DFT results

| compound | case | theory | remark | outward kinetic energy left to the Mo once it has escaped (estimated after a recoil of 9.319 eV) [eV] | outward kinetic energy left to the Mo once it has escaped (estimated after a recoil of 10.62 eV) [eV] | outward kinetic energy left to the Mo once it has escaped (estimated after a recoil of 17.7 eV) [eV] |
|---|---|---|---|---|---|---|
| initially bare Mo(110), then modified (added N: 1.2 per nm²) | recoil ejection of MoN from the surface, kick along the outward normal to the group MoN as a whole with ligands that it shared with its neighbours, which has 10 Mo-Mo and 3 N-Mo bonds to the surface and whose Mo lies 1.10 Å below the highest atom, 0.84 nm² cell at 0 K | r2SCAN molecular dynamics | not checked against measurements | 0.16 | 1.32 | 7.41 |